compound	symmetry	case	functional	remark	result
Cs2CaSe2	C2/c	neutral Ca vacancy, 30-atom cell	N12	doubtful: the moment doesn't fit the electron count, so bands are partly filled on this k-mesh	M_tot per cell 1.505 Bohr magnetons; largest atomic spin magnetic moment 0.177 Bohr magnetons
Ru6Sc5Zr(001) surface	Immm, No. 71	20.2 Å thick film	DFT (PBEsol)	-	D(E) averaged from about 0.2 eV below to about 0.2 eV above EF 0.800 states/eV per atom
CoNb(010) surface	Pnma, No. 62	7.9 Å thick film	DFT (PBEsol)	-	surface formation energy 2.8 J/m2
Ge3Si2C3	Fmm2	neutral Ge-on-Si antisite, 64-atom cell, from the pure elements	MACE-MPA-0 (machine-learned potential)	-	defect formation enthalpy ΔHf 0.7 eV
stannite CdCu2SiTe4	-	Mn replacing Cu, 1/8 substitution	DFT (PBEsol)	-	ΔE_sub 1.1 eV
Ba2InSr	P4/mmm, No. 123	-	DFT (PBEsol)	-	D(E) averaged from about 0.4 eV below to about 0.4 eV above EF 1.107 states/eV per atom
Ag7Au3Sn	P3m1, No. 156	neutral Ag-on-Au antisite defect, pure-element reservoirs, 33-atom supercell	r2SCAN meta-GGA	-	defect formation enthalpy ΔHf 0.1 eV
Ti2FePtSb2	I-42d	(110) surface, 6.4 Å film	HISS	-	calculated lowest direct band-gap energy E_dir 0.861 eV
CaGeZn(11-20) surface	P-6m2, No. 187	6.3 Å thick film	DFT-LDA	-	D(E) averaged from about 0.2 eV below to about 0.2 eV above EF 0.545 states/eV per atom
Ca4CoNiO6	C2/m	-	HSE06 hybrid DFT	doubtful: it includes the strain energy of another functional's geometry	E_form -2.5 eV/atom
Li6NbO8Ta	Pm, No. 6	-	SevenNet-l3i5 (machine-learned potential)	-	volume per atom 12 Å³ per atom
Co2Ni3(110) surface	I4/mmm, No. 139	5.2 Å thick film	HSE06 hybrid DFT	doubtful: it includes the strain energy of another functional's geometry	surface formation energy 1.6 J/m2
CrW2(001) surface	Cmcm, No. 63	4.3 Å thick film	r2SCAN meta-GGA	-	avg. NN distance rNN 2.501 angstrom; film thickness (nucleus to nucleus) 2.085 angstrom; shortest interatomic distance 2.461 angstrom
C2Co2CrFe3Y2	Fmmm, No. 69	-	PET-OMat-S (machine-learned potential)	-	polycrystalline shear wave velocity 3.281 km/s; Debye temperature from elastic constants 470.4 K
BeTe2Zn(110) surface	I-42d, No. 122	10.3 Å thick film	r2SCAN meta-GGA	-	surface formation energy 0.4 J/m2
IrSi3Y(100) surface	I4mm, No. 107	6.2 Å thick film	PET-MAD-S 1.6 (machine-learned potential)	-	surface formation energy 1.4 J/m2